Simulation summary

An ultrathin sheet of PdTaNbS<sub>6</sub> was studied in DFT (PBE), where its formation enthalpy equals -0.85 eV/atom. In the lab, AuSn (P63/mmc) shows a formation enthalpy of -31 kJ/mol (nickel arsenide structure). delta-AuSn was studied in PET-MAD-S 1.6 (machine-learned potential), where its formation enthalpy equals -0.12 eV/atom. Within DFT (r2SCAN), Cs<sub>3</sub>VCr<sub>2</sub>F<sub>12</sub> (Amm2, No. 38) (remark: doubtful: it includes the strain energy of another functional's geometry) is found to have a formation enthalpy of -3.18 eV/atom. Ba<sub>2</sub>SrTi<sub>3</sub>O<sub>9</sub> (P-3m1, No. 164) was studied in DFT (PBE) (remark: doubtful: it includes the strain energy of another functional's geometry), where its formation enthalpy equals -3.06 eV/atom. Within DFT-LDA, Ge<sub>5</sub>Si<sub>2</sub>C (P3m1, No. 156) is found to have a formation enthalpy of 0.30 eV/atom. HfTaSi4 (C2/m) was studied in optB88-vdW (remark: doubtful: it includes the strain energy of another functional's geometry), where its formation enthalpy equals -0.31 eV/atom. Within vdW-DF-cx, WMoIrCo<sub>2</sub>Cu<sub>3</sub> (Pm, No. 6) (remark: doubtful: it includes the strain energy of another functional's geometry) is found to have a formation enthalpy of 0.12 eV/atom. Within DFT (PBEsol), Ni4AuCuSn2 (R-3m) is found to have a formation enthalpy of -0.15 eV/atom. Sb<sub>4</sub>SeS<sub>3</sub>I<sub>4</sub> (Pm, No. 6) was studied in PET-MAD-S 1.6+D3(BJ) (machine-learned potential), where its formation enthalpy equals -0.52 eV/atom. Within PW91, TaNiAl<sub>2</sub> (I-4m2, No. 119) (remark: doubtful: it includes the strain energy of another functional's geometry) is found to have a formation enthalpy of -0.23 eV/atom. Ni<sub>3</sub>Sb<sub>4</sub> (C2/m, No. 12) was studied in DFT (PBE) (remark: doubtful: it includes the strain energy of another functional's geometry), where its formation enthalpy equals -0.13 eV/atom. Within DFT (PBEsol), AlInO<sub>3</sub> (R3c, No. 161) is found to have a formation enthalpy of -2.32 eV/atom. Ga2BiSe4 (P4/nnc) was studied in DFT-LDA (remark: doubtful: it includes the strain energy of another functional's geometry), where its formation enthalpy equals -0.49 eV/atom. Within r²SCAN+rVV10, NbSn<sub>2</sub> (Fddd, No. 70) (remark: doubtful: it includes the strain energy of another functional's geometry) is found to have a formation enthalpy of -0.16 eV/atom. Sr<sub>4</sub>PdPb (Pmn2<sub>1</sub>, No. 31) was studied in DFT (r2SCAN) (remark: doubtful: it includes the strain energy of another functional's geometry), where its formation enthalpy equals -0.52 eV/atom. Within optB88-vdW, TaSe2 (P63/mmc) is found to have a formation enthalpy of -0.85 eV/atom. In experiments on SnO (P4/nmm), the formation enthalpy is -68.4 kcal/mol (single crystal, 298 K). Within DFT-LDA, α-SnO (P4/nmm) is found to have a formation enthalpy of -1.53 eV/atom. Within PET-OMat-S (machine-learned potential), HfZr<sub>5</sub>C<sub>2</sub>N<sub>4</sub> (Pm, No. 6) is found to have a formation enthalpy of -1.57 eV/atom. Within DFT (PBEsol), NaInS<sub>2</sub> (R-3m, No. 166) is found to have a formation enthalpy of -0.91 eV/atom. Li2TaNbO6 (R3) was studied in DFT (PBEsol), where its formation enthalpy equals -2.79 eV/atom. Within DFT (PBEsol), Al<sub>2</sub>InGa<sub>3</sub>P<sub>6</sub> (Cm, No. 8) is found to have a formation enthalpy of -0.25 eV/atom. ordered Sc<sub>0.75</sub>Al<sub>0.25</sub>N (C2/m, No. 12) was studied in PET-MAD-S 1.6 (machine-learned potential), where its formation enthalpy equals -1.96 eV/atom. InAlNSb (P3m1) was studied in DFT (PBE) (remark: doubtful: it includes the strain energy of another functional's geometry), where its formation enthalpy equals 0.01 eV/atom. In2Ga6TeSe7 (P3m1) was studied in MACE-MPA-0+D3(BJ) (machine-learned potential), where its formation enthalpy equals -0.52 eV/atom.